Calculated properties

an independent-particle absorption spectrum (r2SCAN, shifted to HSE06's gap) run on TiSi39C40 [Pm], gap: HSE06, wavelength: 589, thickness: 500 finished: calculated optical absorption edge minus bandgap = 0.64 eV, real refractive index (589 nm) = 2.63, birefringence Δn at 589 nm = 0.048
an independent-particle absorption spectrum (r2SCAN, shifted to HSE06's gap) run on Dy6ZnTiO12 [Cm], gap: HSE06, wavelength: 589, thickness: 500 (remark: 4f levels left out) finished: calculated optical absorption edge minus bandgap = 0.18 eV, real refractive index (589 nm) = 1.98, birefringence Δn at 589 nm = 0.035